Compound & Space group & Case & Functional & Remark & Result \\
\hline
As1 Cd1 P3 Sn2 Zn1 & P1 & (001) biaxial strain, ε∥ = +2%, ε⊥ = 0 & DFT-HSE06 & without LO-TO splitting & maximum zone-center phonon frequency (no LO-TO splitting) 333 1/cm \\
Au4 Ba1 Pt1 & Cmmm & - & DFT-r2SCAN & - & mean atomic volume 22 A^3/atom \\
Mn1 Sn1 Zn1 & P4/nmm & - & DFT-r2SCAN & not the ground state; without LO-TO splitting & maximum zone-center phonon frequency (no LO-TO splitting) 210 1/cm \\
1T-HfS2 & P-3m1 & - & r2SCAN+D3(BJ) & - & average κL at 300 K 13.07 W/(m·K); lattice thermal conductivity κ⊥ (normal to c) at 300 K 18.21 W/(m·K); mean phonon thermal conductivity κph at 300 K, excluding phonon-isotope scattering 13.16 W/(m·K) \\
Cd3 S1 Se4 Zn2 & Imm2 & +0.75% biaxial strain parallel to (001) & DFT-HSE06 & - & lowest Γ-point phonon frequency excluding acoustic modes (imaginary reported as negative) 40.76 1/cm \\
ordered MgTe0.5S0.5 & Pm & - & DFT-r2SCAN & - & static k value 7 \\
Y2Zn2Te & P-6m2 & - & DFT-HSE06 & - & B0 64 GPa \\
Mo1 Se3 Te1 W1 & Pm & - & r2SCAN+SOC & doubtful: it includes the strain energy of another functional's geometry & ΔH_mix relative to WMoSe4 (P-6m2) and WMoTe4 (P-6m2) 13.20 meV per atom \\